DFT results

amorphous In2O3 (a-In2O3), In atom (bonded to 4 O at 2.02 to 2.15 Å), defect-free, quenched sample 2 / LAK on r2SCAN geometries (remark: such values missed their lab check, which had only other elements; a learned potential made the glass) / ¹¹⁵In NQCC (C_Q): 190 MHz
SiH3(NMe2) adsorbed on Mo(110), with half a layer of O in threefold hollows (2×1), coverage 0.89 per nm², intact / r2SCAN+rVV10 (remark: at best metastable, as a reacted form is lower in r2SCAN+rVV10) / E_def(surface): 0.09 eV / molecular deformation energy on adsorption: 0.24 eV / adsorbate-surface interaction energy relative to the deformed fragments: -1.34 eV / non-local van der Waals contribution to the adsorption energy: -0.43 eV